Compound; Method; Remark; Result
single Co adatom on suspended graphene containing a H-passivated divacancy, one H on each of its 4 edge atoms; r²SCAN+rVV10; "not checked against measurements; a trap on the path costs more to leave; assumes that the spin changes freely"; penetration barrier through the sheet from the landing site 0.72 eV
Pd single atom on pristine GaS monolayer, free-standing; HSE06+rVV10 on r²SCAN+rVV10 geometries; "not checked against measurements; a trap on the path costs more to leave"; penetration barrier through the sheet from the landing site 0.49 eV
1H-WSe₂ monolayer, free-standing, with one top-side Se point vacancy and one Pd atom; rev-vdW-DF2 on r²SCAN+rVV10 geometries; not checked against measurements; "through-sheet diffusion barrier from above, starting at the landing site 5.10 eV; through-layer migration barrier for an atom landing on the lower face, relative to its landing site 2.73 eV"
one Zr atom on free-standing monolayer 1H-MoS2 with two neighbouring S vacancies in the upper face; HSE06+rVV10 on r²SCAN+rVV10 geometries; not checked against measurements; "through-sheet diffusion barrier from above, starting at the landing site 4.07 eV; through-layer migration barrier for an atom landing on the lower face, relative to its landing site 1.18 eV"
one Nb atom on free-standing pristine monolayer GaSe; RPBE on r²SCAN+rVV10 geometries; "not checked against measurements; the top is a crossing of two electronic states; a trap on the path costs more to leave; the highest hop lies on one face, not in the crossing"; penetration barrier through the sheet from the landing site 0.06 eV
one W atom on a substrate-free 1T-SnS₂ single layer with an isolated S vacancy in the upper atomic plane of S; HSE06+rVV10 on r²SCAN+rVV10 geometries; "not checked against measurements; may not be converged; a trap on the path costs more to leave; from below, a trap on the path costs more to leave"; "through-sheet diffusion barrier from above, starting at the landing site 0.84 eV; through-layer migration barrier for an atom landing on the lower face, relative to its landing site 0.02 eV"
single Hf adatom on suspended graphene containing a H-passivated divacancy, one H on each of its 4 edge atoms; RPBE on r²SCAN+rVV10 geometries; "not checked against measurements; leaving the opening costs more"; penetration barrier through the sheet from the landing site 1.28 eV
single Zn atom on suspended single-layer GaSe with one V_Se in the top face; HSE06+rVV10 on r²SCAN+rVV10 geometries; "not checked against measurements; a trap on the path costs more to leave; from below, a trap on the path costs more to leave"; "through-sheet diffusion barrier from above, starting at the landing site 1.28 eV; through-layer migration barrier for an atom landing on the lower face, relative to its landing site 1.13 eV"
one Ni adatom on free-standing monolayer h-BN with a four-atom hole (one N and its three neighbours) whose 6 rim atoms each carry one H; r²SCAN+rVV10; "not checked against measurements; a trap on the path costs more to leave"; penetration barrier through the sheet from the landing site 0.76 eV
one Ag atom on a substrate-free 1T-HfS₂ single layer with an isolated S vacancy in the upper atomic plane of S; RPBE on r²SCAN+rVV10 geometries; not checked against measurements; "through-sheet diffusion barrier from above, starting at the landing site 3.51 eV; through-layer migration barrier for an atom landing on the lower face, relative to its landing site 1.73 eV"
1H-TaS₂ monolayer, free-standing, with one top-side S point vacancy and one Bi atom; r²SCAN+rVV10 on rev-vdW-DF2 geometries; "not checked against measurements; noisy, as this method makes the sheet falsely magnetic"; "through-sheet diffusion barrier from above, starting at the landing site 4.91 eV; through-layer migration barrier for an atom landing on the lower face, relative to its landing site 3.82 eV"
one Ti atom on a substrate-free 1T-HfS₂ single layer with an isolated S vacancy in the upper atomic plane of S; r²SCAN+rVV10; "not checked against measurements; may not be converged"; "through-sheet diffusion barrier from above, starting at the landing site 2.34 eV; through-layer migration barrier for an atom landing on the lower face, relative to its landing site 2.75 eV"